First-principles data

GGA-PBEsol run on Ga4NAsPSb (C2) finished: electron band mass = 0.06 m0